Calculated properties

PbZnSe2 [R3m] by LDA (remark: without LO-TO splitting) → highest phonon wavenumber at q = 0 (without LO–TO splitting) 216 cm⁻¹
Ti6PdPt [Pm-3] by r2SCAN → density 7.673 g/cm3, average nearest-neighbour interatomic distance 2.573 angstrom, a 5.032 angstrom, average distance from Pt to its 12 nearest neighbors 2.808 angstrom, average distance from Pd to its 12 nearest neighbors 2.818 angstrom
orthorhombic GeS [Pnma], shear strain of +3% between the [010] and [100] directions by r2SCAN+rVV10 → average nearest-neighbour interatomic distance 2.423 angstrom, distance from sulfur to the closest atom in its first coordination shell 2.423 angstrom, longest S bond length in the first coordination shell 2.437 angstrom
Pt5AlSn [P4/mmm] by LDA → average volume per atom 16.1 Å³ per atom
LiNbOsSn [F-43m] by RPA@r2SCAN → E_form -0.37 eV atom⁻¹
MoCo [Pmma] by r2SCAN+rVV10 (remark: doubtful: it includes the strain energy of another functional's geometry) → E_form 0.17 eV atom⁻¹
Cs5AuI4 [I4/mmm] by HSE06 → computed bandgap 3.39 eV
Hf3VN [Pm-3m] by SevenNet-0 (machine-learned potential) → G_VRH 60.67 GPa, VRH Young's modulus 162.0 GPa, stiffness matrix element C11 291.4 GPa, stiffness matrix element C12 99.74 GPa, stiffness matrix element C44 44.30 GPa, isotropic Poisson ratio (VRH) 0.335